First-principles data

| Crystal | Space group | Case | Method | Result | measured |
|---|---|---|---|---|---|
| Np2Ir3Ga | P63/mmc, #194 | - | r2SCAN | density 17.31 g/cm³; energy above competing phases -56 meV/atom; cohesive energy 6.30 eV/atom; states at Fermi level 0.69 per eV per atom | - |
| ZrNbAg | P4/nmm, #129 | (001) facet | r2SCAN | adsorption energy of F by r2SCAN -1.522 eV | - |
| CaGe3 | I4/mmm | - | r2SCAN+rVV10 | volume 20 Å³/atom | - |
| Cu2Ga2TeSe3 | C2, #5 | (11-1) facet, atoms: as cut, against: water | r2SCAN+rVV10 | semilocal ionisation energy 4.97 eV; semilocal electron affinity 4.36 eV; margin for making hydrogen at pH 7 without a hybrid -0.34 eV; margin for making oxygen at pH 7 without a hybrid -0.29 eV; limiting margin for splitting neutral water without a hybrid -0.34 eV | - |
| karrooite (MgTi2O5) | Cmcm | - | r2SCAN+rVV10 | energy of formation -3.3 eV/atom | formation enthalpy = -3.251 eV/atom (298 K, solution calorimetry) |
| Ag3SiTe4 | I-42m | - | r2SCAN | energy of the cheapest swap of two unlike atoms 0.92 eV | - |
| Sc6WO12 | R-3, #148 | - | r2SCAN+rVV10 | density 5.02 g/cm³; energy above competing phases -15 meV/atom; cohesive energy 7.19 eV/atom | - |
| In2SnBr6 | P-1, #2 | - | r2SCAN+rVV10 | bulk modulus 10 GPa | - |
| ScTiSb | P4/nmm, #129 | - | r2SCAN | largest atomic moment 0.67 μB; magnetisation 0.00 T; size of the spin polarisation at Fermi level 0.00 %; lead of parallel spins over the best other order -17 meV per magnetic atom | - |
| FeNiPt2 | P4/mmm, #123 | neutral Ni vacancy | r2SCAN | change of the net moment by a vacancy -1.16 μB | - |
| Mg3Te2Se | Cmc21 | - | HSE06 | energy of formation -1.2 eV/atom | - |
| cubic BaPbO3 | Pm-3m, #221 | (310) facet | r2SCAN+rVV10 | surface energy 1.2 J/m2 | - |